Computed values

## C₉H₈Cl₃NO₂ (P1̄, #2)
r²SCAN+rVV10 results
Pugh's ratio B/G: 2.21
P-wave velocity VP: 3.44 km s⁻¹
transverse sound velocity: 1.83 km s⁻¹
Debye-averaged speed of sound: 2.04 km s⁻¹
Debye temperature: 273 K
minimum lattice thermal conductivity: 0.79 W/m-K

## La₂RhCu₃Sb₄ (P4̄m2, #115)
r²SCAN results
DOS(EF): 0.49 per eV per atom

## PdRuF₆ (P3̄1c, #163), 99Ru Mössbauer spectroscopy
r²SCAN results
Ru isomer shift δ (vs. Ru metal): -0.34 mm/s
Ru quadrupole interaction eQV_zz: 1.49 mm/s
ruthenium electric field gradient (Vzz): 19.2 ×10²¹ V/m²
asymmetry parameter of the electric field gradient at Ru: 0.70

## indium oxide fluoride (P4₁2₁2, #92)
r²SCAN results
Eg (r2SCAN, no SOC): 2.04 eV

## Ce2UPu3P6 (C2/m)
r²SCAN results
N(EF) with SOC: 0.97 per eV per atom

## Ce2PuTaN6 (P21/c)
r²SCAN results
electron effective mass m*: 11.00 m₀

## SrGaNbO₅ (C2/c, #15)
r²SCAN + spin-orbit coupling results
spin splitting ΔEVB: 0.00 meV
valence-band linear Rashba/Dresselhaus spin-splitting coefficient: 0.00 eV Å
CB spin splitting: 0.00 meV
conduction-band spin-splitting coefficient α: 0.00 eV Å

## NbMo₁₄Cr (P4/mmm, #123)
r²SCAN results
lightness in the CIE L*a*b* color space: 83
redness (a*): -1
CIELAB yellow-blue coordinate b*: 3
CIELAB chroma: 3

## CoSbP (P2₁/c, #14)
r²SCAN results
P 3p orbital occupancy per atom: 3.6
occupied P 3p band center relative to the valence band maximum: -4.03 eV

## Ca3Mg4Sn4 (Immm)
r²SCAN results
elastic modulus c44: 31.4 GPa
elastic modulus c55: 24.9 GPa
elastic modulus c66: 44.3 GPa

## La4IrSn (P21/m)
r²SCAN results
free-carrier plasma frequency: 1.56 eV
root-mean-square Fermi velocity: 2.13 ×10⁵ m/s
resistivity–mean free path product (ρλ): 46.6 ×10⁻¹⁶ Ω m²
minimum unscreened plasma frequency: 1.45 eV
largest principal value of ωp: 1.76 eV
ρ0λ along the best axis: 38.2 ×10⁻¹⁶ Ω m²

## SrPdSn (Pnma, #62)
r²SCAN results
lightness in the CIE L*a*b* color space: 72
redness (a*): 4
CIELAB yellow-blue coordinate b*: -2
CIELAB chroma: 4